DFT results

crystal  space group  case  functional  remark  result
C  Fd-3m  B on C's site next to interstitial C, in its lowest form at each charge  HSE06  the spin is unsure  thermodynamic transition level ε(0/-1) relative to the valence band maximum at a hydrostatic volumetric strain of -1.5% 2.440 eV; thermodynamic transition level ε(0/-1) relative to the valence band maximum at a hydrostatic volumetric strain of +1.5% 2.341 eV; defect level (0/-1) above E$_v$ with -2% biaxial strain in the (001) plane, in the energetically preferred orientation 2.121 eV; defect level (0/-1) above E$_v$ with +2% biaxial strain in the (001) plane, in the energetically preferred orientation 1.943 eV; CTL (0/-1) from the valence band edge at -1% strain, [110] uniaxial loading, most favourable orientation 2.323 eV; CTL (0/-1) from the valence band edge at +1% strain, [110] uniaxial loading, most favourable orientation 2.402 eV
single chlorine atom on the (100) face of tungsten  -  -  r2SCAN+rVV10  this method missed its lab check on barriers; a lower route may have been missed; the slab's magnetism may be an artefact  activation energy for adatom hopping along the easiest direction 0.379 eV; hopping diffusion barrier along the second easiest direction 0.410 eV